Computed values

- polar Pca2₁ HfO₂ containing Eu on 12.5% of cation sites together with compensating O-site vacancies on 3.12% of O sites, unstressed, one Hf₂₈Eu₄O₆₂ SQS, uniform polarization inversion, polar → tetragonal → reversed polar: r2SCAN+rVV10 (remark: not checked against measurements; the tetragonal structure is distorted; the reversed state isn't stable) barrier to reach the tetragonal phase 44.8 meV per formula unit